Calculated properties

ωB97M-V//r2SCAN+rVV10 gives the reaction Hf(PEt3)* + 4 F* → Hf vacancy + HfF4(PEt3)(g) at a top Hf atom (originally bonded to 6 F) on HfF4(100) (1.52 nm² cell) (remark: not checked against measurements) a desorption energy of the etch product of 4.68 eV. r2SCAN+rVV10 predicts that the reaction Zn(OiPr)2* → Zn vacancy + Zn(OiPr)2(g) at a top Zn atom (originally bonded to 4 F and 1 O) on fluorinated wurtzite ZnO(10-10), with 11.9 F per nm² (1.34 nm² cell) (remark: not checked against measurements; the surface is metastable, as it has a lower form) has a desorption energy of the etch product of 3.66 eV. rev-vdW-DF2//r2SCAN+rVV10 predicts that the reaction Ir(HCOO)* → Ir(HCOO)(g) at the added Ir atom (originally bonded to 3 Ir) on (111) surface of iridium with one adatom (in-plane supercell area: 1.59 nm2) (remark: not checked against measurements; another spin state is close in energy) has a desorption energy of the etch product of 6.26 eV. ωB97M-V//r2SCAN+rVV10 gives the reaction HfCl* + 3 F* → Hf vacancy + HfF3Cl(g) at a top Hf atom (originally bonded to 5 F and 1 O) on F-covered amorphous HfO$_{2}$ (6.7 F atoms/nm²) (in-plane supercell area: 1.19 nm2) (remark: not checked against measurements; one patch of a glass that a learned potential made; the surface is metastable, as it has a lower form) a desorption energy of the etch product of 4.53 eV. r2SCAN+rVV10 predicts that the reaction AlCl3(CO)2* + 3 H* (on O) → Al vacancy holding 3 H + AlCl3(CO)2(g) at a top Al atom (originally bonded to 3 O) on clean surface of amorphous Al$_{2}$O$_{3}$ (in-plane supercell area: 1.11 nm2) (remark: not checked against measurements; a state may be metastable; one patch of a glass that a learned potential made) has a desorption energy of the etch product of 2.25 eV. RPBE//r2SCAN+rVV10 predicts that the reaction Zr(CH3)4* → Zr vacancy + Zr(CH3)4(g) at a top Zr atom (originally bonded to 6 F) on (100) surface of β-ZrF$_{4}$ (in-plane supercell area: 1.54 nm2) (remark: not checked against measurements) has a desorption energy of the etch product of -1.10 eV. ωB97M-V//r2SCAN+rVV10 gives the reaction Al(CH3)2* + F* → Al vacancy + AlF(CH3)2(g) at a top Al atom (originally bonded to 5 F) on amorphous AlF3 (1.39 nm² cell) (remark: not checked against measurements; a state may be metastable; one site of one small amorphous model) a desorption energy of the etch product of 3.04 eV. HSE06-D3(BJ)//r2SCAN+rVV10 gives the reaction Zn(acac)2* → Zn(acac)2(g) at the added Zn atom (originally bonded to 5 F) on ZnF2(110) with one added ZnF2 unit (1.65 nm² cell) (remark: not checked against measurements) a desorption energy of the etch product of 2.42 eV.